First-principles data

When tetragonal ordered Mg0.5Zn0.5S (#115) is calculated with HSE06@PBE, the calculated direct band gap is 3.784 eV.
We ran GGA-PBE on fluorite-type CoSi2 (Fm-3m) (remark: without LO-TO splitting) and found that its highest phonon wavenumber at q = 0 (without LO–TO splitting) is 332 1/cm.
When orthorhombic AgO2 (#63) is calculated with PBE+D3(BJ), the formation energy from the elements is 0.39 eV/atom.
We ran GGA-PBEsol on spinel CdY2S4 (#227) and found that its formation energy from the elements is -1.70 eV/atom.
When a sheet of WMo3SeTe7 is calculated with GGA-PBEsol, the density of states within about 0.2 eV of the Fermi energy is 0.297 states/eV per atom.
When trigonal Ga3Al3P5As (#156) (+1% equibiaxial strain in (0001), other strain components zero) is calculated with GFN1-xTB (tight binding), the E_strained − E_unstrained is 2.140 meV/atom and the mean in-plane stress (negative in compression) is 1.555 GPa.
When rhombohedral ordered Si2.5Ge0.5C2 (#160) is calculated with PET-OMat-S (machine-learned potential), the mean atomic volume is 12.7 Å³/atom.
We ran GGA-PBE on monoclinic Ga4SnO8 (#12) and found that its hole effective mass m_h* harmonically averaged over directions is 2.960 m_0.
We ran GGA-PBEsol on monoclinic ordered Mg0.875Zn0.125O (#10) and found that its mean atomic volume is 9.4 Å³/atom.
When hexagonal PtAg (#194) is calculated with DFT-LDA (remark: doubtful), the density of states within about 0.2 eV of the Fermi energy is 0.388 states/eV per atom.
We ran r²SCAN on Si4C3Ge (Amm2) and found that its formation energy from the elements is 0.16 eV/atom.
When rhombohedral Zr5CN4 (#166) (+1.6% equibiaxial strain in (10-10)) is calculated with GGA-PBEsol, the density of states within about 0.2 eV of the Fermi energy is 0.329 states/eV per atom, the E_strained − E_unstrained is 8.861 meV/atom and the mean in-plane stress (negative in compression) is 7.425 GPa.